Within PW6B95-D3(BJ)//ωB97X-D3(BJ), the product complex of the gas-phase protolysis Rh(EtCp)(CO)2 + CH3CH2OH → Rh(CH3CH2O)(CO)2 + EtCpH (singlet; EtCpH: 1-ethylcyclopentadiene) (remark: not checked against measurements) is found to have a H(298 K) − ΣH(free reactants, 298 K) of 78.1 kJ mol⁻¹.
the product complex of the gas-phase protolysis Ta((CH3)3CN)(N(CH3)2)3 + N2H4 → Ta((CH3)3CN)(N(CH3)2)2(NH2NH) + HN(CH3)2 (singlet) was studied in ωB97M-V//ωB97X-D3(BJ) (remark: not checked against measurements), where its H(298 K) − ΣH(free reactants, 298 K) equals -73.6 kJ mol⁻¹.
the reactant complex of the gas-phase protolysis InCl3 + H2O2 → In(OOH)Cl2 + HCl (singlet) was studied in PW6B95-D3(BJ)//ωB97X-D3(BJ) (remark: not checked against measurements), where its H(298 K) − ΣH(free reactants, 298 K) equals -65.8 kJ mol⁻¹.
Within r²SCAN-D4//ωB97X-D3(BJ), the product complex of the gas-phase ligand exchange Rh(Me-amd)(CO)2 + SiH2Cl2 → RhCl(CO)2 + SiH2ClN(C(CH3)(NCH3))(CH3) (singlet; Me-amd: N,N'-dimethylacetamidinate) (remark: not checked against measurements) is found to have a H(298 K) − ΣH(free reactants, 298 K) of -74.2 kJ mol⁻¹.
the pre-reaction complex of the gas-phase ligand exchange RuF5 + GeH4 → RuHF4 + GeH3F (spin-3/2 state) was studied in PW6B95-D3(BJ)//ωB97X-D3(BJ) (remark: not checked against measurements), where its H(298 K) − ΣH(free reactants, 298 K) equals -74.1 kJ mol⁻¹.
an intermediate in the formation of IrCl2F4 and HF from IrClF5 and HCl by vapor-phase protonolysis (quartet state, no reacting bonds besides the old Ir-F and the new H-F) was studied in ωB97M-V//ωB97X-D3(BJ) (remark: not checked against measurements; strong spin-orbit coupling is left out), where its H(298 K) − ΣH(free reactants, 298 K) equals 5.5 kJ mol⁻¹.
the reactant complex of the gas-phase oxygen transfer IrCl3 + N2O → IrOCl3 + N2 (triplet state) was studied in ωB97M-V//ωB97X-D3(BJ) (remark: not checked against measurements; strong spin-orbit coupling is left out), where its H(298 K) − ΣH(free reactants, 298 K) equals -45.6 kJ mol⁻¹.
Within PW6B95-D3(BJ)//ωB97X-D3(BJ), the Al(C2H5)2Cl···Zn(C2H5)Cl product complex formed by gas-phase ligand exchange between Al(C2H5)Cl2 and Zn(C2H5)2 (S = 0) (remark: not checked against measurements) is found to have a H(298 K) − ΣH(free reactants, 298 K) of -122.5 kJ mol⁻¹.
Within PW6B95-D3(BJ)//ωB97X-D3(BJ), the product complex of the gas-phase protolysis RuF5 + H2O2 → Ru(OOH)F4 + HF (quartet) (remark: not checked against measurements) is found to have a H(298 K) − ΣH(free reactants, 298 K) of -124.1 kJ mol⁻¹.
the BBr2OH···H2O precursor complex on the gas-phase protolysis pathway to BBr(OH)2 + HBr (S = 0) was studied in ωB97M-V//ωB97X-D3(BJ) (remark: not checked against measurements), where its H(298 K) − ΣH(free reactants, 298 K) equals -34.0 kJ mol⁻¹.
the RuH2(CO)3···AlH2Cl product complex formed by gas-phase ligand exchange between RuHCl(CO)3 and AlH3 (S = 0) was studied in r²SCAN-D4//ωB97X-D3(BJ) (remark: not checked against measurements), where its H(298 K) − ΣH(free reactants, 298 K) equals -283.5 kJ mol⁻¹.
the pre-reaction complex of the gas-phase ligand exchange TiH2I2 + BH3 → TiH3I + BH2I (S = 0) was studied in r²SCAN-D4//ωB97X-D3(BJ) (remark: not checked against measurements), where its H(298 K) − ΣH(free reactants, 298 K) equals -247.0 kJ mol⁻¹.
the product complex of the gas-phase ligand exchange Cu(iPr-amd) + Al(C2H5)3 → Cu(C2H5) + Al(iPr-amd)(C2H5)2 (singlet; iPr-amd: N,N'-diisopropylacetamidinate) was studied in PW6B95-D3(BJ)//ωB97X-D3(BJ) (remark: not checked against measurements), where its H(298 K) − ΣH(free reactants, 298 K) equals -239.4 kJ mol⁻¹.
Within PW6B95-D3(BJ)//ωB97X-D3(BJ), an intermediate of the gas-phase reaction RuCp2 + Si(OH)(OSiH3)3 → RuCp(OH) + Si(OSiH3)3(cyclo[CHCHCHCHCH]) (singlet, with both the old and the new bonds; second reactant: a molecular model of a lone silanol; surface modeled: silica) (remark: not checked against measurements) is found to have a H(298 K) − ΣH(free reactants, 298 K) of 195.9 kJ mol⁻¹.
Within PBE0-D3(BJ)//ωB97X-D3(BJ), the reactant complex of the gas-phase abstraction Ni(dmap)2 + CH3 → Ni(CH3N(CH3)CH2CH(CH2)O)(dmap) + CH4 (doublet; dmap: 1-dimethylamino-2-propoxide) (remark: not checked against measurements) is found to have a H(298 K) − ΣH(free reactants, 298 K) of -10.5 kJ mol⁻¹.
Within r²SCAN-D4//ωB97X-D3(BJ), the reactant complex of the gas-phase protolysis TaHCp2Cl2 + HCl → TaCp2Cl3 + H2 (singlet) (remark: not checked against measurements) is found to have a H(298 K) − ΣH(free reactants, 298 K) of -38.0 kJ mol⁻¹.
Within PBE0-D3(BJ)//ωB97X-D3(BJ), the pre-reaction complex of the gas-phase oxidative addition Ru(CO)3 + PH3 → RuH(PH2)(CO)3 (S = 0) (remark: not checked against measurements) is found to have a H(298 K) − ΣH(free reactants, 298 K) of -163.2 kJ mol⁻¹.
the Mo(CH3)F5···Ga(CH3)2F product complex formed by gas-phase ligand exchange between MoF6 and Ga(CH3)3 (S = 0) was studied in r²SCAN-D4//ωB97X-D3(BJ) (remark: not checked against measurements), where its H(298 K) − ΣH(free reactants, 298 K) equals -102.7 kJ mol⁻¹.
an intermediate complex in the ligand exchange PtF6 + SiCl4 → PtClF5 + SiCl3F in the gas phase (triplet, whose only reacting bonds are the old Pt-F and the new Si-F) was studied in r²SCAN-D4//ωB97X-D3(BJ) (remark: not checked against measurements; strong spin-orbit coupling is left out), where its H(298 K) − ΣH(free reactants, 298 K) equals -16.5 kJ mol⁻¹.
Within ωB97M-V//ωB97X-D3(BJ), the Nb(NH2)3F2···NH3 precursor complex on the gas-phase protolysis pathway to Nb(NH2)4F + HF (S = 0) (remark: not checked against measurements) is found to have a H(298 K) − ΣH(free reactants, 298 K) of -55.4 kJ mol⁻¹.
the Ti(CH3)F3···Ga(CH3)2F product complex formed by gas-phase ligand exchange between TiF4 and Ga(CH3)3 (S = 0) was studied in PBE0-D3(BJ)//ωB97X-D3(BJ) (remark: not checked against measurements), where its H(298 K) − ΣH(free reactants, 298 K) equals -42.9 kJ mol⁻¹.
Within PW6B95-D3(BJ)//ωB97X-D3(BJ), an intermediate complex in the ligand exchange Co(CH2CHCH2)(CO)3 + BCl3 → CoCl(CO)3 + BCl2CH2CHCH2 in the gas phase (S = 0, new bonds formed and old bonds not yet broken) (remark: not checked against measurements) is found to have a H(298 K) − ΣH(free reactants, 298 K) of -15.3 kJ mol⁻¹.
the pre-reactive complex in the gas-phase insertion reaction of IrH(PF3)4 with SiH2 to give Ir(SiH3)(PF3)4 (S = 0) was studied in ωB97M-V//ωB97X-D3(BJ) (remark: not checked against measurements), where its H(298 K) − ΣH(free reactants, 298 K) equals -52.4 kJ mol⁻¹.
Within ωB97M-V//ωB97X-D3(BJ), the product complex of the gas-phase ligand exchange Ru(CH3)Cp(CO)2 + AlCl3 → RuCpCl(CO)2 + Al(CH3)Cl2 (singlet) (remark: not checked against measurements) is found to have a H(298 K) − ΣH(free reactants, 298 K) of -78.9 kJ mol⁻¹.